First-principles data

When Li2AlF5 (space group P-1, #2) is calculated with DFT-r2SCAN, the formation energy is -3.50 eV/atom.